At the r2SCAN+rVV10 level, TiSn3Sb5 in C2/m shows a ΔE_f of -0.10 eV per atom.